Simulation summary

Task: estimate the r2SCAN result for Ge3O5 in Pbca, no. 61.
Answer: net magnetization 0.00 μ_B/atom

Q: What does r²SCAN+rVV10 give for FeCN3H6S2 in P-1, no. 2?
A: The net magnetization is 0.00 μ_B/atom.

Q: What does r²SCAN+rVV10 give for TlCrTe2 in Fd-3m?
A: The V/N is 27.7 A^3/atom.

Task: estimate the r²SCAN+rVV10 result for CaMoO3 in Pnma, no. 62.
Answer: largest atomic magnetic moment 0.85 μB, μ_0M_s 0.00 T, absolute spin polarisation at the Fermi level 0.00 % and min(E_non-FM) − EFM -94 meV per magnetic atom

Q: What does r2SCAN give for GaO2Y in P31m, no. 157?
A: The net magnetization is 0.00 μ_B/atom.

Task: estimate the r²SCAN+U result for Cr6Li5O12 in C2/c, no. 15.
Answer: transport spin polarization for the optimal current direction 51 %, maximum altermagnetic spin splitting 0.26 eV, mean altermagnetic band splitting 0.041 eV and altermagnetic (AM) stabilisation energy ΔE = min(E_non-AM) − min(EAM) 0.2 meV per magnetic atom

Q: What does r2SCAN give for Ba2HfN5Re in Imma, no. 74?
A: The V/N is 16.6 A^3/atom.

Q: What does r²SCAN+U give for BiO4W in P-1, no. 2?
A: The mass per unit volume is 9.38 g cm⁻³.

Task: estimate the r2SCAN result for the (10-14) surface of calcite-type SrCO3 in R-3c.
Answer: valence band maximum below the vacuum level 5.70 eV

Q: What does r²SCAN+rVV10 give for a HgPRb2(0001) slab in R-3m, no. 166?
A: The valence band maximum below the vacuum level is 4.12 eV.

Q: What does r²SCAN+U give for BaFe2O4 (barium monoferrite) in Cmc2_1, no. 36?
A: The G-modulus is 32 GPa and the Young's modulus of elasticity is 85 GPa.

Q: What does r2SCAN give for N4Sr2TiV in P4mm, no. 99?
A: The mass per unit volume is 4.83 g cm⁻³, the energy relative to competing phases is 74 meV/atom and the E_coh per atom is 5.44 eV/atom.

Q: What does r2SCAN give for Zr5B4 in R-3m?
A: The net magnetization is 0.00 μ_B/atom.

Q: What does r2SCAN give for In2O5Sn in C2/c, no. 15 (nonmagnetic calculation)?
A: The V/N is 12.9 A^3/atom.

Q: What does r²SCAN+rVV10 give for O5Pb2Zr in P2_1/c, no. 14?
A: The mass per unit volume is 8.55 g cm⁻³ and the energy relative to competing phases is 41 meV/atom.

Q: What does r2SCAN give for Pt2GaB2 in Cmmm?
A: The formation energy is -0.05 eV/atom.